Simulation summary

- In2PSb in P3m1, neutral vacant antimony site (site 1 of 3), 36-atom cell: DFT (PBEsol) avg. 1NN radial relaxation around the defect (+ outward, − inward) -0.558 Å, largest displacement magnitude among host-lattice atoms 1.067 Å
- MgZrPdAg in F-43m, neutral silver on the zirconium site, 32-atom cell: r2SCAN meta-GGA avg. 1NN radial relaxation around the defect (+ outward, − inward) 0.022 Å, largest displacement magnitude among host-lattice atoms 0.104 Å
- Ba4SrGaAl5 in P-6m2, neutral vacant barium site (16-fold site), 44-atom cell: r2SCAN meta-GGA avg. 1NN radial relaxation around the defect (+ outward, − inward) -0.027 Å, largest displacement magnitude among host-lattice atoms 0.331 Å
- InGaS3 in P61, neutral vacant sulfur site (site 1 of 3), 30-atom cell: HSE06 hybrid DFT avg. 1NN radial relaxation around the defect (+ outward, − inward) -0.148 Å, largest displacement magnitude among host-lattice atoms 0.675 Å
- Y5Sc3Sb8 in R-3m, neutral vacant antimony site (next to 2 Sc and 4 Y), 32-atom cell: r2SCAN meta-GGA avg. 1NN radial relaxation around the defect (+ outward, − inward) 0.029 Å, largest displacement magnitude among host-lattice atoms 0.110 Å
- Ti3GeO8 in P2, neutral O vacancy (site 3 of 4), 24-atom cell: HSE06 hybrid DFT avg. 1NN radial relaxation around the defect (+ outward, − inward) -0.040 Å, largest displacement magnitude among host-lattice atoms 0.526 Å
- Y3PdAuAgIn3 in P3, neutral indium on the yttrium site, 27-atom cell: r2SCAN meta-GGA avg. 1NN radial relaxation around the defect (+ outward, − inward) -0.016 Å, largest displacement magnitude among host-lattice atoms 0.122 Å
- HfPt2NiSi4 in Pm, neutral hafnium on the nickel site, 32-atom cell: DFT (PBEsol) avg. 1NN radial relaxation around the defect (+ outward, − inward) 0.098 Å, largest displacement magnitude among host-lattice atoms 0.469 Å
- ZrTi2SnSe8 in C2/m, neutral Sn-on-Ti antisite, 36-atom cell: r2SCAN+D3(BJ) avg. 1NN radial relaxation around the defect (+ outward, − inward) 0.118 Å, largest displacement magnitude among host-lattice atoms 0.151 Å
- FeGe3 in P-1, neutral Ge vacancy (site 3 of 3), 32-atom cell: r2SCAN meta-GGA avg. 1NN radial relaxation around the defect (+ outward, − inward) 0.139 Å, largest displacement magnitude among host-lattice atoms 0.269 Å
- Ba2HgPSb in P-1, neutral vacant mercury site, 30-atom cell: r2SCAN meta-GGA avg. 1NN radial relaxation around the defect (+ outward, − inward) -0.599 Å, largest displacement magnitude among host-lattice atoms 1.403 Å
- Li2NiO6I in R3, neutral lithium on the iodine site, 40-atom cell: r2SCAN meta-GGA avg. 1NN radial relaxation around the defect (+ outward, − inward) 0.192 Å, largest displacement magnitude among host-lattice atoms 0.239 Å